Zr4Ni2N (Fd-3m)
functional: r2SCAN meta-GGA
formation enthalpy: -0.87 eV per atom

AlAs5Ga2In2 (P1, No. 1)
functional: DFT (PBE)
remark: doubtful: it includes the strain energy of another functional's geometry
formation enthalpy: -0.32 eV per atom

Be4Mg2NP3 (Cm, No. 8)
functional: DFT (PBE)
remark: doubtful: it includes the strain energy of another functional's geometry
formation enthalpy: -0.46 eV per atom

Cd2Pb3SeTe4 (R-3m, No. 166)
functional: DFT (PBE)
remark: doubtful: it includes the strain energy of another functional's geometry
formation enthalpy: -0.39 eV per atom

MoO11TaVW (R3m, No. 160)
functional: DFT-LDA
formation enthalpy: -2.54 eV per atom

Co5Cu2Ni (P2/m, No. 10)
functional: DFT (PBE)
remark: doubtful: it includes the strain energy of another functional's geometry
formation enthalpy: 0.09 eV per atom

BaNCSCl (P21/m)
functional: PET-OMAD-S+D3(BJ) (machine-learned potential)
formation enthalpy: -1.21 eV per atom

BaSrHfSnO6 (I-4)
functional: DFT (PBE)
formation enthalpy: -2.85 eV per atom